Task: estimate the r2SCAN+rVV10 result for a surface W atom (bonded to 10 W, and to B and 2 Cl of the adsorbate; 0.2 Å above the adsorbate-free surface's top heavy atom) beside reacted BCl3 (split into BCl (on W) and 2 × Cl (on W)) on bare W(110) (coverage 0.88 per nm²) (remark: other products may be lower).
Answer: min. W-W bond distance 2.72 Å, maximum bond distance r_max(W–W) 3.29 Å, substrate–adsorbate bond distance d(W–B) 2.54 Å and substrate–adsorbate bond distance d(W–Cl) 2.61 Å